When a Zn atom (with a share of the trapped electrons; neighbours O at 2.01, 2.01 and 2.01 Å; nearest metal In at 2.57 Å; 4.3 Å from the defect) at interstitial H (charge -1; as a hydroxyl; nearest metals Ga at 2.4 Å, In at 2.4 Å, Zn at 2.4 Å, In at 2.7 Å and Ga at 3.4 Å) in amorphous phase of InGaZnO₄ (3 K/ps quench) is calculated with LAK on r2SCAN geometries (remark: such values missed their lab check; a learned potential made the glass; metals trap two of the electrons, and in HSE06 such forms are almost never as stable as charge +1; includes a lasting rearrangement of the glass), the ⁶⁷Zn quadrupole coupling constant (C_Q) is 8.5 MHz and the EFG tensor asymmetry is 0.16.